Computed values

Within MACE-MPA-0 (machine-learned potential), ordered Cd0.75Hg0.25S0.5Te0.5 [Pm] (remark: without LO-TO splitting) is found to have a highest-frequency Γ mode without LO–TO splitting of 229 1/cm.